Computed values

With scalar-relativistic r2SCAN, we obtain for an isolated pair of neutral Kr and Cs atoms (lowest electronic state found) an energy of the highest occupied orbital at an internuclear distance of 3.5 Å of -2.20 eV and an energy of the highest occupied orbital at an internuclear distance of 3.75 Å of -2.22 eV.
With scalar-relativistic r2SCAN, we obtain for an isolated neutral Fe–Hg atom pair (lowest-energy electronic state found) an energy of the highest occupied orbital at an internuclear distance of 1.4 Å of -3.61 eV, an energy of the highest occupied orbital at an internuclear distance of 1.5 Å of -3.61 eV, an energy of the highest occupied orbital at an internuclear distance of 1.6 Å of -3.82 eV, an energy of the highest occupied orbital at an internuclear distance of 1.8 Å of -3.93 eV, an energy of the highest occupied orbital at an internuclear distance of 2 Å of -3.82 eV and an energy of the highest occupied orbital at an internuclear distance of 2.2 Å of -3.66 eV.
Calculations on an isolated neutral Fe–Au atom pair (lowest-energy electronic state found) with scalar-relativistic r2SCAN yield an energy of the highest occupied orbital at an internuclear distance of 0.35 Å of -3.99 eV, an energy of the highest occupied orbital at an internuclear distance of 0.4 Å of -5.00 eV, an energy of the highest occupied orbital at an internuclear distance of 0.45 Å of -5.05 eV, an energy of the highest occupied orbital at an internuclear distance of 0.5 Å of -5.03 eV, an energy of the highest occupied orbital at an internuclear distance of 0.6 Å of -4.84 eV and an energy of the highest occupied orbital at an internuclear distance of 0.7 Å of -4.43 eV.
With scalar-relativistic r2SCAN, we obtain for an isolated neutral Ag–In atom pair (lowest-energy electronic state found) an energy of the highest occupied orbital at an internuclear distance of 1.4 Å of -4.18 eV, an energy of the highest occupied orbital at an internuclear distance of 1.5 Å of -3.95 eV, an energy of the highest occupied orbital at an internuclear distance of 1.6 Å of -4.00 eV, an energy of the highest occupied orbital at an internuclear distance of 1.8 Å of -4.18 eV, an energy of the highest occupied orbital at an internuclear distance of 2 Å of -4.29 eV and an energy of the highest occupied orbital at an internuclear distance of 2.2 Å of -4.35 eV.
Calculations on an isolated neutral As–Sb atom pair (lowest-energy electronic state found) with scalar-relativistic r2SCAN yield an energy of the highest occupied orbital at an internuclear distance of 1.3 Å of -4.44 eV, an energy of the highest occupied orbital at an internuclear distance of 1.4 Å of -4.84 eV, an energy of the highest occupied orbital at an internuclear distance of 1.5 Å of -5.22 eV, an energy of the highest occupied orbital at an internuclear distance of 1.6 Å of -5.56 eV, an energy of the highest occupied orbital at an internuclear distance of 1.8 Å of -6.10 eV and an energy of the highest occupied orbital at an internuclear distance of 2 Å of -6.45 eV.
With scalar-relativistic r2SCAN, we obtain for an isolated neutral He–Lu atom pair (lowest-energy electronic state found) an energy of the highest occupied orbital at an internuclear distance of 1.4 Å of -3.09 eV, an energy of the highest occupied orbital at an internuclear distance of 1.5 Å of -3.04 eV, an energy of the highest occupied orbital at an internuclear distance of 1.6 Å of -3.00 eV, an energy of the highest occupied orbital at an internuclear distance of 1.8 Å of -2.91 eV, an energy of the highest occupied orbital at an internuclear distance of 2 Å of -2.83 eV and an energy of the highest occupied orbital at an internuclear distance of 2.2 Å of -2.75 eV.
Calculations on an isolated neutral C–S atom pair (lowest-energy electronic state found) with scalar-relativistic r2SCAN (remark: the basis may hold a barely bound electron too tightly) yield an energy of the highest occupied orbital at an internuclear distance of 0.15 Å of -0.92 eV.
Calculations on an isolated neutral Na–Se atom pair (lowest-energy electronic state found) with scalar-relativistic r2SCAN yield an energy of the highest occupied orbital at an internuclear distance of 0.5 Å of -4.95 eV, an energy of the highest occupied orbital at an internuclear distance of 0.6 Å of -5.35 eV, an energy of the highest occupied orbital at an internuclear distance of 0.7 Å of -4.91 eV, an energy of the highest occupied orbital at an internuclear distance of 0.8 Å of -4.81 eV, an energy of the highest occupied orbital at an internuclear distance of 0.9 Å of -4.72 eV and an energy of the highest occupied orbital at an internuclear distance of 1 Å of -4.61 eV.
Calculations on an isolated neutral V–Tl atom pair (lowest-energy electronic state found) with scalar-relativistic r2SCAN yield an energy of the highest occupied orbital at an internuclear distance of 0.7 Å of -3.81 eV, an energy of the highest occupied orbital at an internuclear distance of 0.8 Å of -2.63 eV, an energy of the highest occupied orbital at an internuclear distance of 0.9 Å of -3.75 eV, an energy of the highest occupied orbital at an internuclear distance of 1 Å of -3.79 eV, an energy of the highest occupied orbital at an internuclear distance of 1.1 Å of -3.93 eV and an energy of the highest occupied orbital at an internuclear distance of 1.2 Å of -4.18 eV.
Calculations on an isolated neutral Cr–Tc atom pair (lowest-energy electronic state found) with scalar-relativistic r2SCAN yield an energy of the highest occupied orbital at an internuclear distance of 0.25 Å of -4.43 eV, an energy of the highest occupied orbital at an internuclear distance of 0.3 Å of -6.36 eV, an energy of the highest occupied orbital at an internuclear distance of 0.35 Å of -6.51 eV, an energy of the highest occupied orbital at an internuclear distance of 0.4 Å of -5.47 eV, an energy of the highest occupied orbital at an internuclear distance of 0.45 Å of -3.98 eV and an energy of the highest occupied orbital at an internuclear distance of 0.5 Å of -3.24 eV.
Calculations on an isolated neutral Be–Co atom pair (lowest-energy electronic state found) with scalar-relativistic r2SCAN yield an energy of the highest occupied orbital at an internuclear distance of 0.8 Å of -3.68 eV, an energy of the highest occupied orbital at an internuclear distance of 0.9 Å of -4.24 eV, an energy of the highest occupied orbital at an internuclear distance of 1 Å of -3.80 eV, an energy of the highest occupied orbital at an internuclear distance of 1.1 Å of -4.80 eV, an energy of the highest occupied orbital at an internuclear distance of 1.2 Å of -5.11 eV and an energy of the highest occupied orbital at an internuclear distance of 1.3 Å of -4.77 eV.
With scalar-relativistic r2SCAN, we obtain for an isolated pair of neutral As and Cs atoms (lowest electronic state found) an energy of the highest occupied orbital at an internuclear distance of 1.3 Å of -4.24 eV, an energy of the highest occupied orbital at an internuclear distance of 1.4 Å of -4.26 eV, an energy of the highest occupied orbital at an internuclear distance of 1.5 Å of -4.26 eV, an energy of the highest occupied orbital at an internuclear distance of 1.6 Å of -4.23 eV, an energy of the highest occupied orbital at an internuclear distance of 1.8 Å of -4.13 eV and an energy of the highest occupied orbital at an internuclear distance of 2 Å of -3.98 eV.